DFT results

(1 1 0) CuS3ScSn surface (Cmc2_1), film thickness 7.2 Å; HSE12; electron affinity: 3.32 eV
H6CdI2C2N2O2 (P-1), neutral I-site vacancy (VI), 30-site supercell, all Δμ = 0 relative to the elemental phases; rev-vdW-DF2; formation energy: 2.81 eV
InO (I4/mmm); DFT (r2SCAN); volume: 18.3 Å³ per atom
BaV2F6 (P-31m), (10-11) surface, 14.3 Å film; hybrid DFT (HSE06) (remark: not the ground state); net magnetic moment: 0.67 μB per atom
AgGaSc (P31m); DFT (r2SCAN); lattice constant a: 7.441 Å; lattice constant c: 3.439 Å
IrSi7Y4 (Cmmm), dopants on nearby sites; DFT-PBEsol (remark: doubtful); interaction energy of the pair (negative for attraction): 2.889 eV
calcium oxide (CaO) (P6_3/mmc), (10-11) facet, film thickness 8.3 Å; DFT (LDA) (remark: doubtful: it includes the strain energy of another functional's geometry); surface energy: 1.32 J/m² [lab value: CaO (Fm-3m): mean surface energy = 1.31 J/m² (296 K, total surface energy, heat of solution)]
LiZrSe2, (11-20) film, about 11 Å thick, with S for the outermost Se; hybrid DFT (HSE06); density of states within about 0.2 eV of the Fermi level: 0.241 states/eV per atom
Cd5S2Se4Zn (P31m); DFT (r2SCAN); mean electron effective mass: 0.12 electron masses
hexagonal YGaO3 (P63cm), P substituting for Ga, 1 in 6; DFT-PBEsol (remark: doubtful: it relaxed to a cell whose proportions differ from the given one's by over 8%); substitution energy: 2.21 eV
PdSn5 (Fmmm), Zn-for-Pd substitution (ZnPd), 1-in-4 replacement; BEEF-vdW; density of states within about 0.4 eV of the Fermi level: 0.447 states/eV per atom
(1 1 0) CaGa3Ru2 surface (Cmcm), film thickness 18.1 Å; DFT (r2SCAN); density of states within about 0.2 eV of the Fermi level: 0.565 states/eV per atom
Al4NbTi (Pm); SCAN; computed band gap: 0.00 eV
KCaBrI2 (P21/m), (010) surface, 6.9 Å film; DFT (r2SCAN); electron affinity: 2.22 eV
(1 0 0) Ag7In3 surface (C2/m), film thickness 21.9 Å; PET-OMat-S (machine-learned potential); surface energy: 0.65 J/m²
Ir2CoZn (I-4m2), (100) surface, 5.5 Å film; DFT-PBEsol; net magnetic moment: 0.41 μB per atom
Ga3Lu5O (Fmmm), neutral Lu-site vacancy (VLu) (4-fold site), 36 atoms per supercell; HISS; density of states within about 0.4 eV of the Fermi level: 0.343 states/eV per atom
Ca2RhPd3Ge4 (P-4m2); DFT-PBEsol; density of states within about 0.4 eV of the Fermi level: 0.444 states/eV per atom; shear modulus (Hill average): 38.34 GPa; Young's modulus (Hill average): 103.1 GPa; elastic constant C11: 149.5 GPa; elastic constant C12: 70.49 GPa; elastic constant C13: 102.3 GPa
niobium monoxide (NbO) (Pm-3m); v2-sregTM; density of states within about 0.4 eV of the Fermi level: 0.403 states/eV per atom
V2Rh3 (Immm); hybrid DFT (HSE06) (remark: doubtful: it includes the strain energy of another functional's geometry); formation energy: -0.46 eV per atom
Au2LiO4P (I-4); vdW-DF3-opt1; volume: 12.3 Å³ per atom
C6Nb3Ru4Ta (P1); DFT (r2SCAN); density of states within about 0.4 eV of the Fermi level: 0.378 states/eV per atom; energy of mixing from Ru2Ta2C3 and Ru2Nb2C3 in the C2/m structure: -0.459 meV/atom
(0 1 0) C2GeSi3 surface (Cm), film thickness 6.2 Å; DFT-PBEsol; surface energy: 1.46 J/m²
Ga2NV3 (P4_132), Cl-for-N substitution (Cl_N), 1-in-4 replacement; hybrid DFT (HSE06); substitution energy: 3.20 eV